We ran DFT-PBEsol on a (110) superlattice composed of the perovskites SrTiO₃ and BaTiO₃ (3/1 cation-layer stacking, stress-free) (remark: not checked against measurements) and found that its energy relative to 0.75 perovskite SrTiO3 + 0.25 perovskite BaTiO3 is 16.9 meV per formula unit.
We ran B2GP-PLYP-D3(BJ)//ωB97X-D3(BJ) on the gas-phase dissociative ionization e⁻ + Ta(NtBu)(OH)2 → Ta(OH)2⁺ + NtBu + 2 e⁻ (remark: not checked against measurements; a ground state's spin is unsure) and found that its thermochemical threshold energy at 0 K is 12.94 eV.
We ran RPBE//r2SCAN+rVV10 on the reaction Ga* + 3 F* + HBr(g) → Ga vacancy + GaF2Br(g) + HF(g) at a top Ga atom (originally bonded to 3 F and 2 O) on F-terminated β-Ga₂O₃(010) (11.6 F/nm²) (periodic surface cell, 1.37 nm² in area) (remark: r2SCAN+rVV10 missed its lab check on which materials etch; the surface is metastable, as it has a lower form) and found that its overall reaction energy per atom removed is 1.66 eV.
We ran ωB97M-V//ωB97X-D3(BJ) on gaseous Ru(allyl)(CO)2 (name: (allyl)dicarbonylruthenium) and found that its Ru 4d share of the extra electron's orbital in the relaxed anion is 78 %, its Ru 5s share of the extra electron's orbital in the relaxed anion is 15 % and its root-mean-square radius of the extra electron's orbital in the relaxed anion is 1.4 Å.
We ran CCSD(T)//ωB97X-D3(BJ) on the gas-phase dissociative ionization e⁻ + BH(OEt) → B(OEt) + H⁺ + 2 e⁻ (remark: not checked against measurements) and found that its thermochemical threshold energy at 0 K is 15.90 eV.
When Al_Hf in the TiN(001)–m-HfO₂(010)–TiN(001) capacitor stack with 3.7 surplus O per nm² (in m-HfO₂, 3.3 Å from the outermost atomic plane of the electrode at interface 1, coordinated by 6 O, 9.4×10¹³ cm⁻²) is calculated with LAK (remark: one site in one model; not checked against measurements), the formation energy at the electrode's Fermi level (against fcc Al and hcp Hf) is 1.47 eV.
When the reaction AlCpCl2* → AlCpCl* + Cl* on Al/Co-terminated CoAl(110) is calculated with harmonic transition-state theory on optB88-vdW//rev-vdW-DF2 (remark: the same calculation in rev-vdW-DF2 missed its lab check on barriers), the log10 of the forward rate constant in s⁻¹ (200 °C) is 11.5, the log10 of the forward rate constant in s⁻¹ (300 °C) is 11.7, the log10 of the forward rate constant in s⁻¹ (400 °C) is 11.8, the log10 of the backward rate constant in s⁻¹ (300 °C, per site at unit coverages) is 10.7 and the log10 of the reaction probability per collision from the gas (300 °C) is 0.0.
When an adatom of Ge on free-standing monolayer 2H-WS2 is calculated with DFT-HSE06 (remark: such sites, shapes and spins missed their lab check), the net spin moment (charge +2) is 0.0 μB, the distance from the Ge atom to its nearest neighbour, S (charge +2) is 2.44 Å, the height of the Ge atom above the sheet's outer atomic plane (charge +2) is 1.52 Å, the Bader charge of the Ge atom (charge +2) is 1.07 e, the net spin moment (charge +1) is 1 μB and the distance from the Ge atom to its nearest neighbour, S (charge +1) is 2.48 Å.
When the reaction NbF2* → NbF* + F* on Si-terminated NbSi2(10-12) is calculated with RPBE//rev-vdW-DF2 (remark: this method puts whole depositions too far uphill; the surface itself rearranges), the reaction energy (each species adsorbed separately) is -0.41 eV.
We ran DFT-HSE06 on carbon-doped ZrO₂ in the polar Pca2_1 phase, C on 3.12% of cation sites (fully relaxed, single Zr₃₁CO₆₄ SQS) (remark: not checked against measurements) and found that its calculated band gap (counting any defect levels) is 5.31 eV.
We ran rev-vdW-DF2 on BBB* → B2* + B* on the Si-terminated tetragonal MoSi₂(112) surface (remark: not checked against measurements; the surface itself rearranges; an adsorbed atom has sunk below the surface) and found that its reaction energy (each species adsorbed separately) is 0.25 eV.
We ran RPBE ΔSCF on r2SCAN+rVV10 geometries on a Hf atom (bonded to 4 Br, and to 4 Mo of the surface) of intact adsorbed HfBr4 on bare Mo(110) (coverage 0.89 per nm²) (remark: not checked against measurements; partly dissociated, with a bond stretched by over 18%; less sure for a transition metal in a compound) and found that its core-level Hf 4f7/2 binding-energy shift (relative to Hf bonded to 4 Br in gaseous HfBr4, after adding the adsorbate-free surface's work function) is -3.90 eV.